First-principles data

B2GP-PLYP-D3(BJ)//ωB97X-D3(BJ) run on the gas-phase dissociation ZrCp2Me2 → ZrCpMe2 + Cp (remark: not checked against measurements) finished: BDE(0 K) = 4.56 eV
r2SCAN+rVV10//rev-vdW-DF2 run on O-transfer step from adsorbed PF₂O to the Ru(0001) surface, PF₂O* → PF₂* + O* (remark: the same calculation in rev-vdW-DF2 missed its lab check) finished: activation barrier relative to the adsorbed reactant = 1.25 eV
HSE06 + transition-state theory with a kT/h prefactor run on O vacancy near the amorphous SiO₂/amorphous InGaZnO₄ interface (model 2), 0.5 Å into the amorphous SiO2 from interface 2, total charge +1, reaction: H in the O vacancy → the vacancy + H on a nearby anion (remark: one path at one site in one model; the products have a lower arrangement; the end differs between HSE06 and r2SCAN; not checked against measurements) finished: log10 kr (s⁻¹, ZPE-corrected, T = 125 °C) = 3.3, log10 kr (s⁻¹, ZPE-corrected, T = 400 °C) = 7.5
LDA on r2SCAN+rVV10 geometries run on free-standing α-PbO₂-type (Pbcn) SnO₂(001) slab with 7 cation layers, indexed on a 4.7 × 5.7 × 5.2 Å cell, bare (remark: not checked against measurements) finished: specific surface energy (mean of both faces) = 1.81 J/m², energy difference ΔE relative to the bulk tetragonal rutile (P42/mnm) phase = 473.0 meV per cation, bulk energy of the corresponding polymorph with respect to rutile (P42/mnm) = 36.8 meV per cation, magnitude of the vacuum-level offset between the two faces = 0.00 eV
ωB97X-D3(BJ) run on gaseous Si(OH)(OEt), name: ethoxo(hydroxo)silicon finished: E_ZPE = 2.341 eV
transition-state theory on ωB97M-V//r2SCAN+rVV10 run on amorphous Si₃N₄ with 4.3 NH₂ and 4.3 NH per 100 Å² of surface, reaction [C5H7O2]* + Ru(EtCp)(NC4H4) → EtCp* + [C5H7O2]Ru(NC4H4) (Ru(EtCp)(NC4H4) = (ethylcyclopentadienyl)(pyrrolyl)ruthenium) at a full inhibitor layer of acetylacetone (enol) (bound by Hacac + NH2* → C5H7O2* + NH3; 3.4 per nm²), 1.16 nm² cell, gas at 10 Pa (remark: not checked against measurements; from a constrained structure, not a true saddle; its edge-sharing tetrahedra may be unusually reactive; one patch of a glass that a learned potential made; the slab has a lower form; with estimated vibrations) finished: log10(k/s⁻¹) from the adsorbed state at 250 °C = -62.7
r2SCAN with semicore states run on low-density amorphous structure of InGaZnO₄ at 4.75 grams per cubic centimetre, In atom (bonded to 5 O at 2.06 to 2.37 Å), defect-free, quenched sample 6 (remark: such values missed their lab check, which had only other elements; a learned potential made the glass) finished: ¹¹⁵In quadrupolar coupling constant C_Q = -188 MHz
r2SCAN meta-GGA run on a-InGaZnO (In:Ga:Zn = 1:1:4), O atom (bonded to 4 Zn at 1.90 to 2.07 Å), defect-free, quenched sample 2 (remark: such values missed their lab check; a learned potential made the glass) finished: ¹⁷O NMR quadrupolar coupling parameter C_Q = -1.69 MHz, EFG asymmetry parameter η = 0.79